Calculated properties

| Compound | Space group | Theory | Remark | Energy of mixing from EuZn2Si2 and EuZn2Ge2 in the I4/mmm structure [meV/atom] |
|---|---|---|---|---|
| ordered EuZn2Si0.5Ge1.5 | Amm2 | GGA-PBEsol | doubtful: the cell and its end members may not have kept one structure | 2.189 |